First-principles data

Task: estimate the r2SCAN result for rhombohedral InAlPSb [R3m] ((0001) in-plane biaxial strain of -1%).
Answer: out-of-plane strain normal to (0001) 0.536 %

Q: What does PBE give for hcp silver ((0001) in-plane biaxial strain of -1.5%)?
A: The out-of-plane strain normal to (0001) is 1.262 %.

Task: estimate the PBEsol result for rhombohedral WCu [R3̄m] ((0001) in-plane biaxial strain of -2.25%).
Answer: out-of-plane strain normal to (0001) 1.170 %

Q: What does PBEsol give for NiAl [R-3m] (+3% biaxial strain in the (0001) plane)?
A: The out-of-plane strain normal to (0001) is -1.529 %.